Calculated properties

Compound & Symmetry & Case & Functional & Remark & Result & expt. \\
\hline
ordered Ba0.5Sr1.5BiInS5 & Cm, no. 8 & - & PBEsol & - & mean electronic relative permittivity 7.465; long-wavelength refractive index (mean over directions) 2.732 & - \\
Li2TlI3 & P-4m2, no. 115 & at 2 gigapascals & PET-MAD-S 1.6 (machine-learned potential) & - & volume 31.2 Å³/atom & - \\
ordered Ba0.25Sr0.75ClF & I4mm, no. 107 & - & PBEsol & - & mean electron effective mass 0.49 m_e & - \\
ScAgSe2 & R3m, no. 160 & ε_[0001] = -1.5%, uniaxial & r2SCAN & - & static dielectric constant 16.7 & - \\
Mg2RuGa3 & R-3m & - & HSE06 & - & density of states within about 0.4 eV of the Fermi level 0.308 states/eV per atom & - \\
Zn4SSeTe2 & I-42m & - & LDA & - & formation energy -0.58 eV/atom & - \\
YScSi & I4/mmm, no. 139 & - & HSE06 & - & density of states within about 0.2 eV of the Fermi level 0.803 states/eV per atom & - \\
RbCeS2 & R-3m, no. 166 & - & HSE06 & - & largest spin moment on one atom 0.985 μB & - \\
chalcostibite CuSbS2 & - & - & r2SCAN & - & longest distance from Sb to its first shell of neighbours 2.585 Å & - \\
In2Al3P5 & I-4m2 & - & revPBE0 & - & theoretical band gap 3.03 eV & - \\
AcF2I & P-3m1, no. 164 & - & MACE-MPA-0+D3(BJ) (machine-learned potential) & without LO-TO splitting & highest zone-center phonon frequency 332 cm-1 & - \\
Mg5PdAl & P4/mmm, no. 123 & - & rev-vdW-DF2 & - & formation energy -0.20 eV/atom & - \\
OsIr7 & Fm-3m, no. 225 & - & SevenNet-0 (machine-learned potential) & - & volume 14.6 Å³/atom & - \\
Hf2ZrS2Se4 & C2/m, no. 12 & - & r2SCAN & - & theoretical band gap 0.89 eV & - \\
GaN & - & under biaxial strain of +2% in the (11-20) plane & r2SCAN & - & static dielectric constant 10.4 & unstrained GaN (hexagonal, P63mc): static permittivity = 9 (298 K) \\
BaN6 & Fddd, no. 70 & - & optPBE-vdW & - & bulk modulus 33 GPa & BaN6 (P21/m): bulk modulus = 42 GPa \\